Computed values

Formula & Symmetry & Case & Functional & Remark & Result \\
\hline
tetragonal Al₂ScInSb₄ & I-4 & using the InGaAl₂Sb₄ cell parameters & r²SCAN & without LO-TO splitting & highest optical phonon frequency at Γ 327 cm⁻¹ \\
tetragonal Cu₂PtMg & P4/mmm & - & PET-OMat-S (machine-learned potential) & - & B0 130 GPa \\